clean GaN(10-10), reaction PH3(g) → PH2* + H* (dissociative adsorption; PH2 goes to the Ga atom and H to the N atom) at two top atoms that face each other across a trough (bare Ga and bare N), 1.32 nm² cell; r²SCAN+rVV10; Bader charge of the reacting Ga atom at the transition state: 1.54 e; Bader charge of the reacting N atom at the transition state: -1.57 e; Bader charge of the reacting P atom at the transition state: 1.08 e; Bader charge of the reacting H atom at the transition state: 0.05 e